First-principles data

r2SCAN+U run on Cs2V5O13 [I4mm, #107] finished: surface V_O formation energy = 2.09 eV
r²SCAN run on Ba2CuScO4 [P4/mmm, #123] finished: surface V_O formation energy = 4.65 eV